Computed values

DFT (r2SCAN) predicts that neutral antisite Y on the Ba sublattice (Y_Ba) (site 1 of 2) in Ba3Y2MoO9 (P-3m1, no. 164) (relative to the pure elements, supercell of 30 atoms) has a defect formation enthalpy ΔHf of 1.82 eV.
hybrid DFT (HSE06) predicts that Cs2H2SSe (P1, no. 1) has a lattice parameter along the a axis of 4.981 Å, a length of lattice vector b of 5.535 Å and a unit-cell parameter c of 7.455 Å.
HISS predicts that the (001) surface of Li2GeF6 (P42/mnm) (8.8 Å film) has an IP of 11.07 eV.
hybrid DFT (HSE06) gives substitutional B on the Ga site (B_Ga) (site 1 of 7) in Ga7P3Sb4 (Cm, no. 8) (1 out of 21) (remark: doubtful: it includes the strain energy of another functional's geometry) a substitutional energy of 1.17 eV.
r2SCAN+SOC gives the (110) facet of Ti2MoAu (Fm-3m, no. 225) (4.5 Å thick) an average DOS within approximately ±0.2 eV of the Fermi level of 0.970 states/eV per atom.
r2SCAN+SOC predicts that Ba2Ag2Cu2Se3S (Cm, no. 8) has a direction-averaged hole mass mh (harmonic mean) of 0.624 mₑ.
hybrid DFT (HSE06) predicts that the (100) facet of ordered InP0.2As0.8 (I4/mmm, no. 139) (7.9 Å thick) (remark: doubtful) has an electron work function of 4.87 eV.
DFT (r2SCAN) gives MnZn2O3 (Cc, no. 9) a maximum local spin moment of 4.115 μ_B.
PET-OMAD-S (machine-learned potential) gives V3W2Mo3 (Immm, no. 71) a bulk modulus K of 236 GPa.
DD-r2SCANH predicts that Ag substituting for Pt in Cs2PtH4 (P42/mnm) (1 in 4) has a calculated gap between the highest occupied and lowest unoccupied levels of 2.606 eV, a total spin moment per cell of 1 μ_B and a maximum local spin moment of 0.196 μ_B.
r2SCAN+D4 gives a neutral I vacancy in Cs2TeI6 (Fm-3m) (36-atom cell) a total spin moment per cell of 1 μ_B and a maximum local spin moment of 0.384 μ_B.
hybrid DFT (HSE06) predicts that a film, in (110) orientation, of NbMo (thickness ~9 Å, W replacing the outermost Nb atoms) (remark: doubtful) has an average DOS within approximately ±0.2 eV of the Fermi level of 0.494 states/eV per atom.
r2SCAN+SOC predicts that the (010) facet of CsNa2F3 (Immm, no. 71) (9.1 Å thick) has a conduction band minimum below the vacuum level of 0.55 eV.
PBEsol+SOC predicts that FeOsAl4 (Pmc21, no. 26) has an average DOS within approximately ±0.4 eV of the Fermi level of 0.468 states/eV per atom, a maximum local spin moment of 0.370 μ_B and a highest atom-resolved orbital moment mL in absolute value of 0.010 μ_B.
SevenNet-l3i5 (machine-learned potential) predicts that La4PSb2As (Cmmm, no. 65) has a bulk modulus K of 57 GPa.
RS-DDH predicts that petedunnite (CaZnSi2O6) has a calculated maximum gap around the Fermi energy of 7.626 eV and a calculated gap between the highest occupied and lowest unoccupied levels of 7.626 eV.
DFT (r2SCAN) gives neutral antisite Ir on the Yb sublattice (Ir_Yb) in C15 YbIr2 (Ir-rich limit, 24-atom supercell) a defect formation enthalpy ΔHf of 2.12 eV.
DFT (r2SCAN) gives PtPd2Ge4 (P-1, no. 2) an average DOS within approximately ±0.4 eV of the Fermi level of 0.333 states/eV per atom.
r2SCAN+D3(BJ) predicts that the (11-20) facet of GaAl2N2P (P3m1, no. 156) (6.7 Å thick) has a surface formation energy of 1.03 J/m².
MEAM (force field) predicts that the (100) facet of Pd5Ni7 (C2/m, no. 12) (5.8 Å thick) has a surface formation energy of 1.61 J/m².
MS-B86bl predicts that a film, in (0001) orientation, of Sc4Ir2Si (thickness t ≈ 15 Å (ordered-cell indices)) has an electron work function of 2.44 eV.
PET-OMAD-S (machine-learned potential) gives ordered LaP0.8Sb0.2 (C2/m, no. 12) (remark: without LO-TO splitting) a maximum zone-center phonon frequency (no LO-TO splitting) of 231 cm⁻¹.
HSE03+SOC gives the (010) facet of RbSr2TaO5 (Immm, no. 71) (6.2 Å thick) a calculated electronic band gap of 3.10 eV.
DFT (r2SCAN) gives the (100) facet of Fe2CoPt (I-4m2, no. 119) (7.2 Å thick) a surface formation energy of 2.25 J/m².